Calculated properties

According to DFT-r2SCAN, orthorhombic FeNbO3F2 (Cmcm, No. 63) has a net magnetic moment μ of 0.0 μB per atom.

According to DFT-PBE, a two-dimensional structure of VSSe has a net magnetic moment μ of 0.3 μB per atom.

At the DFT-PBE level, Hf2VN3 (I4/mmm) shows a net magnetic moment μ of 0.3 μB per atom.

According to DFT-r2SCAN, tetragonal SrMn2BiO6 (I4mm, No. 107) has a net magnetic moment μ of 0.7 μB per atom.